Calculated properties

Formula & Space group & Case & Theory & Remark & Result \\
\hline
layered hexagonal (held flat) GaN with Gd on 41.7% of the cation sites & - & stress-free, one quasi-random Ga28Gd20N48 cell & r2SCAN+rVV10 & - & effective coordination number of gallium 3.4; average bond length l_av of Ga 1.963 angstrom; effective coordination number of gadolinium 4.6; average bond length l_av of Gd 2.316 angstrom; effective coordination number of nitrogen 3.2; average bond length l_av of N 2.045 angstrom \\
In-Ga-Zn oxide (amorphous, 5:1:3 metal atomic ratio) & - & 8 Ga atoms, defect-free, quenched sample 4 & r2SCAN & not checked against measurements; a learned potential made the glass & site-to-site standard deviation of the initial-state gallium 1s core-level shift 0.13 eV; most negative deviation of the initial-state gallium 1s binding energy from its mean -0.16 eV; largest positive deviation of the initial-state Ga 1s core-electron binding energy (CEBE) from its mean over the atoms 0.16 eV \\
In-Ga-Zn oxide (amorphous, 1:3:6 metal atomic ratio) & - & O atom (bonded to 4 Zn; 3.84 Å from the defect) at interstitial H (charge +1; as a hydroxyl; nearest metals Zn at 2.5 Å, Zn at 2.7 Å, In at 2.7 Å, Zn at 2.7 Å and Ga at 2.8 Å) & HSE06 on r2SCAN geometries & such values missed their lab check; a learned potential made the glass; includes a lasting rearrangement of the glass & ¹⁷O C_Q 1.83 MHz \\
bare Cu(111) & - & O atom (in OH; bonded to H, and to 2 Cu of the surface) of reacted H2O2 (split into 2 × OH (on Cu)), coverage 1.14 per nm² & PBEsol ΔSCF on r2SCAN+rVV10 geometries & not checked against measurements; other products may be lower & O 1s BE shift from O bonded to H and O in H2O2 vapor, with the adsorbate-free surface's WF added -5.39 eV \\
Cu2O(100) with 5.6×10¹⁴ cm⁻² bridging OH (copper native oxide model) & - & (benzene)(1,3-cyclohexadiene)ruthenium adsorbed, 1.43 nm² cell & optB88-vdW//r2SCAN+rVV10 & not checked against measurements & molecular adsorption energy (negative if bound) -0.97 eV \\
corundum (Al2O3) & - & vacancy-Cl pair (V(Al)–Cl(O)), charge -1, spin 1/2, about C1 symmetry, nucleus: Al with 6 O at 1.85 to 1.97 Å, 4.0 Å from the atom with the most spin & r2SCAN on HSE06 geometries & - & ²⁷Al C_Q 2.08 MHz; net spin within the atom's Voronoi cell 0.005 electrons \\
(111) face of Si with one Si–H bond per top-layer atom & - & ordered monolayer of the alkene C8H8 (Si-H* + R-CH=CH2 → Si-CH2CH2R*, R = phenyl), 3.13 molecules per nm², 2 per cell & rev-vdW-DF2 & - & number of adsorbate–surface bonds averaged over the molecules 1 per molecule; mean bond length between adsorbate C and surface Si 1.91 angstrom \\
4H-SiC (P63mc) with P on 6.25% of the C sites (3.0×10²¹ cm⁻³) & - & periodic array of neutral dopants, site beside 4 Si (hexagonal), at the undoped r2SCAN lattice, site symmetry 3m, no spin-orbit coupling & TASK on r2SCAN geometries & not checked against measurements; another form is close in energy, and other methods may prefer it; its carriers are neither clearly free nor bound & calculated average energy of the dopant-induced band in the gap above E_v 2.22 eV; calculated onset of the in-gap impurity band (VBM set to zero) 1.07 eV; calculated top of the impurity band in the band gap, measured from the valence band maximum 2.82 eV; in-gap impurity band (IB) occupancy 50 %; dopant (P) contribution to the in-gap defect band 9 %; weight on the first coordination shell of P of the impurity band (IB) within the bandgap 32 % \\
Mo interstitial in a-SiBCN with 8% H & - & charge 0, mean over cells' lowest sites & r2SCAN & the glass is a bond-switching model; the guest binds to a flaw of the glass in some cells & QTAIM charge of Mo 1.25 e; total magnetic moment 0 Bohr magnetons \\
OH-terminated m-HfO2(-111) (terminal OH: 2.3 nm⁻², bridging OH: 2.3 nm⁻²) & - & Cl atom (bonded to Zr, and to Hf of the surface; one of 2 alike) of intact adsorbed ZrCl4, coverage 0.76 per nm² & PBEsol ΔSCF on r2SCAN+rVV10 geometries & not checked against measurements; at best metastable, as a reacted form is lower; a bond of the surface opens & Cl 2p3/2 binding energy shift relative to Cl bonded to Zr in gas-phase ZrCl4 -2.29 eV \\
bare (0001) face of cobalt & - & reaction [C5H14NSi]* + CoCp2 → C5H5* + [C5H14NSi]Co(C5H5)* (CoCp2 = bis(cyclopentadienyl)cobalt) at a full inhibitor layer of (dimethylamino)trimethylsilane (bound by SiMe3(NMe2) → SiC5H14N* + ½ H2; 2.0 per nm²), 1.47 nm² cell & r2SCAN+rVV10 & not checked against measurements; from a constrained structure, not a true saddle & transition-state energy referenced to the reactants at infinite separation 1.81 eV; activation energy E_a referenced to the adsorbed state 2.53 eV \\
otherwise uncovered (10-10) surface of GaN & - & reaction C2H5* + H* → C2H6(g) (recombinative desorption) at two bonded surface atoms (Ga-C2H5 and N-H), 1.32 nm² cell & r2SCAN+rVV10 & - & d(C–H) at the TS (bond formed) 1.38 angstrom; TS bond length of the Ga–C bond that is cleaved 2.20 angstrom; TS bond length of the N–H bond that is cleaved 1.46 angstrom; lower limit of the transition-state imaginary frequency 1513 1/cm \\
surface reaction SiH4(ad) → SiH3(ad) + H(ad) on the Si termination of C54-TiSi2(111) in the presence of 17.6 preadsorbed Ti atoms per nm² & - & 1.36 nm² cell & RPBE//rev-vdW-DF2 & not checked against measurements; an adsorbed state may be short-lived; it may split as it lands; the program warned about an electronic state & reaction energy E_rxn, non-interacting separate adsorbates -2.22 eV \\
the gas-phase dissociation HfCl4(SMe2) → HfCl3(SMe2) + Cl & - & - & B2GP-PLYP-D3(BJ)//ωB97X-D3(BJ) & not checked against measurements & bond cleavage energy at 0 K 5.20 eV \\
dissociation step *SiH3N(CH3)2 → *N(CH3)2 + *SiH3 on the (110) facet of W & - & - & r2SCAN+rVV10//rev-vdW-DF2 & the same calculation in rev-vdW-DF2 missed its lab check; it probably has a faster way to split & E_TS − E_IS, with the adsorbed reactant as initial state 0.51 eV; E_TS relative to the gas-phase reactant -3.26 eV \\
HfSiO4 & I41/amd & P on Si's site, charge -2, spin 1/2, about C1 symmetry, nucleus: O with 1 P at 1.80 Å and 2 Hf at 2.03 to 2.08 Å, 1.8 Å from the atom with the most spin & r2SCAN on HSE06 geometries & this charge is never the stable one; in a test radical the isotropic part was over 25% off the all-electron value & ¹⁷O isotropic hyperfine coupling constant -124 MHz; anisotropic part b of the ¹⁷O hyperfine interaction (A∥ = a_iso + 2b) -19.0 MHz \\
a Si dangling bond (backed by three O) near the interface of SiO2 on Si(001) (model 4) & - & 3.8 Å into the amorphous SiO2 from interface 1, total charge 0, reaction: Si• + H2 → Si-H + H & LC-ωPBE + transition-state theory with a kT/h prefactor & one path at one site in one model; the same calculation in HSE06 missed its lab check & common logarithm of the forward rate coefficient in s⁻¹, with zero-point correction, at 125 °C 8.9; common logarithm of the forward rate coefficient in s⁻¹, with zero-point correction, at 400 °C 10.8; log10 k_r (s⁻¹, ZPE-corrected, T = 125 °C) 10.4; log10 k_r (s⁻¹, ZPE-corrected, T = 400 °C) 11.6 \\
hcp Ru Σ7 (21-30)[0001] symmetrical tilt grain boundary with Sc impurity & - & one solute atom per 0.61 nm² & r2SCAN & not checked against measurements; the host has moments that may be an artifact & solute segregation energy at the fracture surface, lowest-energy site of both surfaces, relative to a substitutional site in bulk Ru (negative means attraction to the surface) -2.23 eV \\
gaseous ethylmethylamine (HNEtMe) & - & C atom (bonded to 3 H and N), isolated molecule & r2SCAN ΔSCF on r2SCAN+rVV10 geometries & - & vacuum-referenced C 1s core-level binding energy calibrated against one experimental peak 291.31 eV; ΔE_B(C 1s) relative to C bound to 4 H in CH4(g) 0.47 eV; C 1s binding-energy shift excluding final-state relaxation, relative to C coordinated to 4 H in gaseous CH4 0.91 eV; screening contribution to the C 1s binding energy shift with respect to C bound to 4 H atoms in gaseous CH4 -0.44 eV \\
low-density amorphous InGaZnO4 (4.75 g/cm³) & - & Zn atom (neighbours O at 1.85, 1.96 and 2.03 Å; H at 1.71 Å; nearest metal Zn at 2.50 Å; 1.71 Å from the defect) at an O vacancy holding two H (charge 0; as two H on metals; the missing O was bonded to 1 In and 3 Zn; nearest metals Zn at 1.9 Å, In at 2.0 Å, Zn at 2.1 Å, Zn at 2.9 Å and Zn at 3.1 Å) & r2SCAN & not checked against measurements; a learned potential made the glass; with the core hole its sign may differ & Zn 1s XPS binding energy shift (initial-state approximation) referenced to the mean of all Zn sites in the defect-free film -0.07 eV; initial-state ΔBE(Zn 1s) vs. the same atom without the defect 0.07 eV \\
a-Si:H (10% H, H12Si108 cell) & - & one NH3 molecule, at one cell's lowest site, centred 1.62 Å from the nearest atom of the undisturbed glass, closest contact N to Si 1.90 Å & r2SCAN on r2SCAN+rVV10 geometries & not checked against measurements; a learned potential made the glass; bonds of the glass change & ΔE_sol (free gas → dissolved state, negative if exothermic) -0.97 eV \\
Cl-covered Al(111) at a coverage of 4.8 Cl atoms/nm², starting from the clean surface & - & reaction Cl(g) → Cl(surface), 0.83 nm² cell & RPBE//r2SCAN+rVV10 & r2SCAN+rVV10 missed its lab check; a rebuilt layer, which a real surface needn't reach & cumulative average reaction energy up to this coverage, starting from zero -3.19 eV \\
interstitial H in amorphous In-Ga-Sn-O with an In:Ga:Sn atomic ratio of 4:1:1 & - & charge -1, as a hydroxyl whose O is bonded to Sn at 2.23 Å, In at 2.27 Å, In at 2.59 Å, with the next O 1.64 Å from H & r2SCAN & a learned potential made the glass; this method's wavenumbers just missed their lab check & harmonic O-H stretching frequency 2852 1/cm; R_O-H 1.009 angstrom; Bader atomic charge of H 0.61 e \\
SiCl3OC(CH3)(CHC(CH3)(O)) on the Co/Si-terminated CoSi2(110) surface & - & - & rev-vdW-DF2 & a lower, chelated state may have been missed & ΔZPE_ads -0.01 eV; net Bader charge of the adsorbate -1.50 e; work function change upon adsorption at one adsorbate per 1.62 nm² -0.52 eV; ω_max of the adsorbate (harmonic) 3043 1/cm \\
isolated He⁰–W⁰ atom pair & - & lowest electronic state found, relative to the separate atoms & scalar-relativistic LDA & not checked against measurements; lacks spin-orbit coupling, which matters here & pair potential V(r) at r = 0.6 Å 140.5 eV; pair potential V(r) at r = 0.7 Å 82.71 eV; pair potential V(r) at r = 0.8 Å 50.44 eV; pair potential V(r) at r = 0.9 Å 31.33 eV; pair potential V(r) at r = 1 Å 19.61 eV; pair potential V(r) at r = 1.1 Å 12.25 eV \\
In-doped wurtzite AlN with In on 33.3% of cation sites & - & (0001) film at -2% biaxial strain, one quasi-random Al32In16N48 cell & r2SCAN+rVV10 & - & V per cation 23.12 Å3; lattice constant ratio (c/a) 1.665; average internal structural parameter u 0.3736; mean of the two in-plane normal stresses (positive in tension) -8.4 GPa \\
aqueous conversion of [WO2(C2H4O2)(OH)2(H2O)] (distorted octahedral, singlet, ligand bound by 1 carboxyl O, protonated at carboxyl O) to [WO2(C2H3O2)(OH)(H2O)2] (octahedral, singlet, ligand bound by 1 carboxyl O) & - & balanced by liquid water; ligand, in any protonation state: acetate & LC-ωPBE-D3(BJ)/SMD//B3LYP-D4 with no outer waters & not checked against measurements & ΔG°(25 °C) 4.7 kJ/mol \\
wurtzite ZnO & P63mc, #186 & substitutional Sb impurity at the Zn site (Sb(Zn)), charge +2, spin 1/2, about C3v symmetry, nucleus: Sb with 4 O at 1.99 Å, part of the defect and with the most spin & HSE06 & this charge is never the stable one; the isotropic part lacks core polarization & smallest-magnitude principal value of the ¹²¹Sb hyperfine tensor 10824 MHz; antimony-121 hyperfine interaction tensor eigenvalue of second-largest magnitude 10824 MHz; largest-magnitude principal value of the ¹²¹Sb hyperfine tensor 10845 MHz \\
bromellite (BeO) & - & substitutional Ti impurity at the Be site (Ti(Be)) & r2SCAN with HSE06 band edges & less sure for a partly filled d or f shell; an unsure finite-size correction; the host's gap may be too narrow; this method missed its lab check & (-4/-2) level relative to the valence band maximum 9.20 eV; (-4/-2) level's depth below the conduction band minimum 0.36 eV \\
gaseous AlCl2(NCMe) & - & name: (acetonitrile)dichloroaluminium & ωB97M-V//ωB97X-D3(BJ) & not checked against measurements & AIE 5.55 eV \\
the reaction Al(CH3)ClF* → Al(CH3)Cl* + F* on Al/Ir-terminated IrAl(110) & - & - & optB88-vdW//rev-vdW-DF2 & the same calculation in rev-vdW-DF2 missed its lab check & E_TS − E_IS, with the adsorbed reactant as initial state 1.08 eV; E_TS relative to the gas-phase reactant -1.01 eV \\
LaRh3 intermetallic & P63/mmc, #194 & r2SCAN structure & r2SCAN with spin–orbit coupling + Boltzmann transport with a constant mean free path & the same calculation in r2SCAN missed its lab check & 1/(e·abs(mean R_H)) at 295 K 4.43 ×10²² cm⁻³; Hall mobility μ_H at 295 K per nanometer of mean free path 0.993 cm² V⁻¹ s⁻¹ \\